Task: estimate the DFT (r2SCAN) result for Al replacing Ge (Al$_{Ge}$) (site 1 of 2) in Ge$_{2}$SbAuTe$_{5}$ (P3m1) (1 in 8).
Answer: electronic density of states near the Fermi level (within about 0.4 eV) 0.476 states/eV per atom

Task: estimate the DFT (r2SCAN) result for As replacing Sn (As$_{Sn}$) in GeSiCSn (R3m) (1 in 7).
Answer: electronic density of states near the Fermi level (within about 0.4 eV) 0.127 states/eV per atom